Calculated properties

At the r2SCAN+U level, the (100) surface of CrSnAsO6 (P42nm) shows a ΔE_H* (anion site) of -0.52 eV.
According to r2SCAN+rVV10, CoZn3Hg8Te12 (P1) has a compression modulus of 46 GPa.